{"compound": "GaAl2PAs2", "space_group": "Cm", "system": "neutral P-on-Ga antisite, 36-atom cell, from the pure elements", "method": "r2SCAN meta-GGA", "defect formation energy [eV]": 2.90}
{"compound": "spinel MgRh₂O₄", "system": "V_O[0] center, pure-element reservoirs, 28-atom supercell", "method": "vdW-DF-C09", "remark": "doubtful: it includes the strain energy of another functional's geometry", "defect formation energy [eV]": 3.48}
{"compound": "monoclinic SnGe₃Si₂N₈", "space_group": "Pm, #6", "system": "V_N[0] center (site 3 of 8), pure-element reservoirs, 42-atom supercell", "method": "DFT (PBEsol)", "defect formation energy [eV]": 4.32}
{"compound": "Nb2CN", "space_group": "Pmm2", "system": "neutral Nb vacancy (next to 4 C and 2 N), 32-atom cell, from the pure elements", "method": "AM05", "remark": "doubtful: it includes the strain energy of another functional's geometry", "defect formation energy [eV]": 4.90}
{"compound": "WMoSe4", "space_group": "P-6m2", "system": "neutral Se vacancy (next to 3 Mo), 24-atom cell, from the pure elements", "method": "optB86b-vdW", "remark": "doubtful: it includes the strain energy of another functional's geometry", "defect formation energy [eV]": 2.95}
{"compound": "tetragonal Hf₂ZrTiO₈", "space_group": "I4̄2m, #121", "system": "V_Hf[0] center, pure-element reservoirs, 24-atom supercell", "method": "SevenNet-0 (machine-learned potential)", "defect formation energy [eV]": 15.89}
{"compound": "orthorhombic ordered Ge₀.₂₅Si₀.₇₅O₂", "space_group": "Cmmm, #65", "system": "V_Si[0] center (site 1 of 2), pure-element reservoirs, 24-atom supercell", "method": "DFT-LDA", "remark": "doubtful: it includes the strain energy of another functional's geometry", "defect formation energy [eV]": 14.79}
{"compound": "trigonal SrAl₂Si₂", "space_group": "P3̄m1, #164", "system": "Alᵢ[0] center, pure-element reservoirs, 30-atom supercell", "method": "DFT (PBE)", "remark": "doubtful: it includes the strain energy of another functional's geometry", "defect formation energy [eV]": 1.25}
{"compound": "trigonal ordered In₀.₅Al₀.₅Sb", "space_group": "P3m1, #156", "system": "Al_Sb[0] center (site 6 of 6), pure-element reservoirs, 36-atom supercell", "method": "DFT (PBEsol)", "remark": "doubtful", "defect formation energy [eV]": 2.05}
{"compound": "SnSi3CGe3", "space_group": "R3m", "system": "neutral C-on-Si antisite, 32-atom cell, from the pure elements", "method": "DFT (PBE)", "defect formation energy [eV]": 2.73}
{"compound": "rhombohedral ordered MgS₀.₅Se₀.₅", "space_group": "R3m, #160", "system": "V_S[0] center (site 2 of 2), pure-element reservoirs, 32-atom supercell", "method": "r2SCAN meta-GGA", "defect formation energy [eV]": 4.95}
{"compound": "trigonal La₂O₂Se", "space_group": "P3̄m1, #164", "system": "V_Se[0] center, pure-element reservoirs, 30-atom supercell", "method": "MACE-MPA-0 (machine-learned potential)", "defect formation energy [eV]": 4.47}
{"compound": "tetragonal ordered Sr₀.₅Ca₀.₅", "space_group": "P4/mmm, #123", "system": "V_Sr[0] center, 32-site supercell, μ_Sr at the Sr-rich limit", "method": "DFT (PBE)", "remark": "doubtful: it includes the strain energy of another functional's geometry", "defect formation energy [eV]": 1.12}
{"compound": "Ag2Al5", "space_group": "R-3m", "system": "neutral Al vacancy (site 1 of 3), 28-atom cell, Al-rich", "method": "SCAN", "remark": "doubtful: it includes the strain energy of another functional's geometry", "defect formation energy [eV]": 0.83}
{"compound": "Ti5SiN8", "space_group": "I-4", "system": "neutral N interstitial, 28-atom cell, from the pure elements", "method": "DFT (PBE)", "defect formation energy [eV]": 1.93}
{"compound": "AgCuPO4", "space_group": "P21/c", "system": "neutral Ag vacancy, 28-atom cell, from the pure elements", "method": "r²SCAN+D4", "remark": "doubtful: it includes the strain energy of another functional's geometry", "defect formation energy [eV]": 1.17}
{"compound": "tetragonal LiCu₃", "space_group": "I4/mmm, #139", "system": "V_Cu[0] center (site 2 of 2), 32-site supercell, μ_Cu at the Cu-rich limit", "method": "DFT (PBE)", "defect formation energy [eV]": 0.94}
{"compound": "rock-salt AlAs", "system": "V_As[0] center, 54-site supercell, μ_Al at the Al-rich limit", "method": "DFT (PBEsol)", "defect formation energy [eV]": 0.69}
{"compound": "Hf3Si3N8", "space_group": "R3", "system": "neutral H interstitial, 28-atom cell, from the pure elements", "method": "DFT (PBE)", "remark": "doubtful: it includes the strain energy of another functional's geometry", "defect formation energy [eV]": 1.49}
{"compound": "monoclinic Ga₇AlP₆Sb₂", "space_group": "Pm, #6", "system": "Sb_Ga[0] center (site 6 of 7), pure-element reservoirs, 32-atom supercell", "method": "DFT (PBEsol)", "defect formation energy [eV]": 2.20}
{"compound": "cubic ordered Sn₀.₁₂₅Si₀.₃₇₅Ge₀.₅", "space_group": "P4̄3m, #215", "system": "V_Ge[0] center, pure-element reservoirs, 32-atom supercell", "method": "BLYP", "defect formation energy [eV]": 1.92}
{"compound": "monoclinic Sc₄SnO₈", "space_group": "C2/m, #12", "system": "V_O[0] center (next to 2 Sc and 1 Sn), pure-element reservoirs, 26-atom supercell", "method": "r2SCAN meta-GGA", "remark": "doubtful: it includes the strain energy of another functional's geometry", "defect formation energy [eV]": 4.99}
{"compound": "SiGe3", "space_group": "P-4m2", "system": "neutral Si vacancy, 32-atom cell, Si-rich", "method": "r²SCAN+rVV10", "remark": "doubtful: it includes the strain energy of another functional's geometry", "defect formation energy [eV]": 3.20}
{"compound": "rhombohedral LaYAl₂O₆", "space_group": "R32, #155", "system": "V_O[0] center (6-fold site), pure-element reservoirs, 40-atom supercell", "method": "DFT (PBE)", "defect formation energy [eV]": 6.07}